Calculated properties

| formula | space group | case | functional | remark | maximum zone-center phonon frequency (no LO-TO splitting) [cm⁻¹] |
|---|---|---|---|---|---|
| HgZr2ScN | P4/mmm | - | LDA | without LO-TO splitting | 574 |
| AgCuAl2O4 | P-6m2 | -0.5% biaxial strain in the (0001) plane | r2SCAN | without LO-TO splitting | 841 |
| PdKCsCl4 | Pmmm | - | LDA | without LO-TO splitting | 348 |
| PtCo2Ti | P4/mmm | -0.75% biaxial strain in the (001) plane | EAM (force field) | doubtful: it relaxed to a cell whose proportions differ from the given one's by over 8%; without LO-TO splitting | 305 |
| Cd3Mg3Se2Te4 | P3m1 | +1% biaxial strain in the (0001) plane | r2SCAN | without LO-TO splitting | 299 |
| YCO | C2/m | - | PBEsol | without LO-TO splitting | 1892 |
| CoCu2Ru2 | Immm | on the lattice of Ru2Rh2Co | PET-OMat-S (machine-learned potential) | without LO-TO splitting | 232 |
| Pt2IrNb3 | P4/mmm | - | PBEsol | without LO-TO splitting | 231 |
| wolframite-type TaScO4 | P2/c | -2% uniaxial strain along [010] | r2SCAN | without LO-TO splitting | 836 |
| SnLaMg | P6_3/mmc | - | PBEsol | without LO-TO splitting | 259 |
| SnP3 | Pmm2 | - | r2SCAN | without LO-TO splitting | 348 |
| Zn2AuHf | F-43m | - | MACE-MPA-0 (machine-learned potential) | without LO-TO splitting | 157 |